r2SCAN meta-GGA gives V3Nb3Ge2Si (P-62m) an E_f of -0.57 eV per atom.
DFT (PBEsol) gives Al₄CuIr₃ (I4/mmm) (I4/mmm site ordering, fraction of unlike pairs = 42%) an E_f of -0.75 eV per atom.
PET-OMat-S (machine-learned potential) predicts that TiPtSe4 (P2/m) (remark: doubtful: it includes the strain energy of another functional's geometry) has an E_f of -0.67 eV per atom.
MACE-MPA-0 (machine-learned potential) predicts that Cu₁₀Ni₅Co (Cmmm) has an E_f of 0.05 eV per atom.
r2SCAN+rVV10 predicts that ReSnSe₄ (C2/m) has an E_f of -0.26 eV per atom.
r2SCAN+SOC predicts that Ag₃Au₄Zr₂ (C2/m) (remark: doubtful: it includes the strain energy of another functional's geometry) has an E_f of -0.35 eV per atom.
rev-vdW-DF2 predicts that GeSSe (P6₃mc) has an E_f of -0.21 eV per atom.
DFT (PBEsol) predicts that Ag₅Si (Amm2) has an E_f of 0.09 eV per atom.
HSE06 hybrid DFT gives IrPdSi₂ (P4mm) an E_f of -0.64 eV per atom.
r2SCAN+rVV10+SOC predicts that La2Au2AlInGa4 (Pmm2) has an E_f of -0.73 eV per atom.
SCAN gives TaBiSr₂O₆ (C2/m) an E_f of -2.78 eV per atom.
HSE06 hybrid DFT predicts that Cs5CoSO2 (P4/mmm) (remark: doubtful: it includes the strain energy of another functional's geometry) has an E_f of -1.11 eV per atom.
r2SCAN meta-GGA gives tantalum hemicarbide (I4/mcm) an E_f of -0.20 eV per atom. When Ta2C (P-3m1) is measured, the formation enthalpy is -51 kcal/mol (298 K).
SCAN+rVV10 predicts that Al₂Ir₂FeMnHf₂ (P-4m2) (remark: doubtful: it includes the strain energy of another functional's geometry) has an E_f of -0.81 eV per atom.
DFT-LDA predicts that Cu₂SrSiTe₄ (I222) has an E_f of -0.36 eV per atom.
r2SCAN meta-GGA gives Ni₃PdPt₂ (P3m1) an E_f of -0.01 eV per atom.
PET-MAD-S 1.6 (machine-learned potential) predicts that CsCdInP2 (C2/m) has an E_f of -0.42 eV per atom.
r2SCAN meta-GGA predicts that Bi₃Ni₂MnS₆ (C2/m) (remark: doubtful: it includes the strain energy of another functional's geometry) has an E_f of -0.39 eV per atom.
PET-OMAD-S (machine-learned potential) predicts that Ba5Ga5Sn (P-6m2) has an E_f of -0.52 eV per atom.
r2SCAN-L gives Ir₂CoMoTa₂Si₃ (Amm2) (remark: doubtful: it includes the strain energy of another functional's geometry) an E_f of -0.54 eV per atom.
r2SCAN meta-GGA predicts that wolframite-type magnesium molybdate has an E_f of -2.54 eV per atom. In experiments on MgMoO4 (C2/m), the formation enthalpy is -329.9 kcal/mol (298 K).
HSE06 hybrid DFT predicts that NiCo₆Ge₄ (P3m1) (remark: doubtful) has an E_f of -0.15 eV per atom.
r2SCAN+D4 predicts that C₂N₂Te (Cmce) has an E_f of 0.66 eV per atom.
r2SCAN+D3(BJ) gives GaAl₂S₃ (C2/m) an E_f of -0.95 eV per atom.